First-principles data

Formula, Symmetry, Case, Method, Computed band gap [eV]
Be2BaN2, I4/mcm, on the lattice of SrBe2N2, PBEsol, 1.25